Calculated properties

compound & space group & system & theory & result \\
\hline
nickel monosilicide & Pnma, #62 & Pt_Ni + H_i defect complex, MnP structure type, 96-site supercell model, r = 3.38 Å, 1 common host neighbor, H next to 3 Ni and 2 Si & r2SCAN meta-GGA & change in the relaxation volume on pairing 0.0 Å³; largest displacement of a host atom 0.16 Å; Bader charge of Pt -1.65 e; shortest Pt-Si distance 2.36 Å; displacement of Pt off the lattice site 0.05 Å; Bader charge of H -0.28 e \\
ruthenium metal & P63/mmc, #194 & Si_Ru + H_i defect complex, 96-site cell, d_pair = 3.30 Å, 3 host neighbors in common, CN(H–Ru) = 6 & r2SCAN meta-GGA & change in the relaxation volume on pairing -0.1 Å³; largest displacement of a host atom 0.05 Å; Bader charge of Si 0.34 e; shortest Si-Ru distance 2.64 Å; displacement of Si off the lattice site 0.01 Å; Bader charge of H -0.20 e \\
molybdenum & Im-3m, #229 & W_Mo + O_i defect complex, 108-site cell, d_pair = 3.54 Å, 2 host neighbors in common, CN(O–Mo) = 6 & r2SCAN meta-GGA & change in the relaxation volume on pairing 0.0 Å³; largest displacement of a host atom 0.37 Å; Bader charge of W -0.17 e; shortest W-Mo distance 2.72 Å; displacement of W off the lattice site 0.02 Å; Bader charge of O -1.28 e \\
copper & Fm-3m, #225 & substitutional Ta-S pair (both on Cu sites), separated by 5.06 Å in a supercell with 108 lattice sites, nominal site-to-site distance 5.05 Å, 1 host atom adjacent to both & r2SCAN meta-GGA & change in the relaxation volume on pairing 0.0 Å³; largest displacement of a host atom 0.07 Å; Bader charge of Ta 1.17 e; shortest Ta-Cu distance 2.58 Å; displacement of Ta off the lattice site 0.01 Å; Bader charge of S -0.76 e \\